DFT results

- Ge-doped InSb (F-43m, 2.3×10²⁰ cm⁻³, 1.56% of Sb sites substituted), non-SOC calculation, ordered array of charge-neutral dopants, undoped r2SCAN+rVV10 cell parameters: LAK on r2SCAN geometries (remark: not checked against measurements) rms hole–defect scattering matrix element of the dopant multiplied by supercell volume Ω, for q = 0.42 Å⁻¹ at 0.18 eV from the valence band maximum 46 eV Å³
- gallium vacancy in the vicinity of the interface between a pseudomorphic Al<sub>0.25</sub>Ga<sub>0.75</sub>N layer and GaN(0001), interface 1 (Ga-polar (0001) GaN vs Al<sub>0.25</sub>Ga<sub>0.75</sub>N), 4.2 Å into Al<sub>0.25</sub>Ga<sub>0.75</sub>N, 4 N nearest neighbours: HSE06 (remark: one site in one model; the defect moves or rebonds away from this site; not converged with the cell's size; a broken-symmetry spin state; this method missed its lab check) defect effective U parameter centered on charge state +2 -0.39 eV
- Si, As<sub>Si</sub>–Pt<sub>Si</sub> center, lowest-energy configuration for each charge state: HSE06 (remark: the spin is unsure; a charge isn't stable at this strain) formation energy shift for q = -1 at E<sub>F</sub> = E<sub>V</sub> under -2% in-plane biaxial strain on (001), energetically preferred orientation -276 meV
- the reaction Ru(PhEt)(chd)* → Ru(cyclo[C(CHCH3)CHCHCHCHCH])(chd)* + H* on Ru(10-11), PhEt: ethylbenzene, chd: 1,3-cyclohexadiene: harmonic transition-state theory on RPBE//rev-vdW-DF2 (remark: an adsorbate's ring lies on the surface, and has nearly left its metal) base-10 logarithm of the per-site reverse rate constant in s⁻¹ at 300 °C and unit coverages -11.6